compound, method, E_f [eV atom⁻¹]
L12 Pt₃Cd, DFT-r2SCAN, -0.24